According to HSE06 ΔSCF, a C atom (bonded to 3 Si at 1.78 to 1.81 Å; 2.0 Å from the defect's centre; 5.4 Å into the 4H-SiC from the interface) at a Si vacancy (charge -2; spin moment 2 μB; 3.8 Å into the 4H-SiC from the interface) in a stack of SiO$_{2}$ film on (11$\bar{2}$0)-oriented 4H-SiC (remark: atoms' shifts narrowly missed their lab check; one small model of the interface; the mean of any spin-split line) has a core-level C 1s binding-energy shift (relative to the same atom without the defect) of -2.58 eV.